* Sb3AsI12Br8Cl24 [P1]: rev-vdW-DF2 formation energy from the elements -0.43 eV atom⁻¹
* LaBi2CuO4Br2 [Cccm, No. 66]: HSE06 computed smallest direct gap 1.90 eV, computed E_gap with SO coupling 1.58 eV, D_calc 7.15 g/cm^3, energy relative to the most stable decomposition products 6 meV atom⁻¹
* mercuric selenide (HgSe) [P-3m1, No. 164]: r2SCAN+rVV10 formation energy from the elements -0.13 eV atom⁻¹ [experimental value: HgSe (F-43m): formation enthalpy = -10.4 kcal/mol (298 K)]
* ZnSCl2 [C2, No. 5], gap: HSE06, wavelength: 589, thickness: 500: r2SCAN with independent particles and HSE06's gap polarization anisotropy of the absorption onset 0.06 eV, absorption coefficient at 589 nm 0.00 per μm, maximum theoretical power conversion efficiency (PCE) of a solar absorber layer 500 nm thick 0.0 %, independent-particle electronic dielectric constant 3.00, Abbe number Vd 26.2